| Crystal | Space group | Functional | Mass per unit volume [g/cm³] | Energy relative to competing phases [meV atom⁻¹] | Atomization energy per atom [eV atom⁻¹] |
|---|---|---|---|---|---|
| monoclinic LaTiNbO6 | C2 | DFT (r2SCAN) | 5.40 | 20 | 6.94 |